| crystal | space group | case | method | result |
|---|---|---|---|---|
| SnCd3Se4 | I4/mmm | -3% biaxial strain in the (001) plane, other dimensions held | DFT (r2SCAN) | mean distance to the nearest neighbour 2.805 Å; shortest distance from Cd to its first shell of neighbours 2.804 Å; longest distance from Cd to its first shell of neighbours 2.869 Å |
| RuUB<sub>4</sub> | Cmmm | - | DFT (r2SCAN) | density of states within about 0.4 eV of the Fermi level 0.830 states/eV per atom |